Simulation summary

diamond cubic silicon, Ni(i)-As(Si) associate, net magnetization 0 μB (q = +1), 1 μB (q = 0) / HSE (remark: the pair isn't bound at some charges; depends on the cell's size; such values missed their lab check) / emission linewidth at 0 K for hole capture by the 0 charge state: 0.04 eV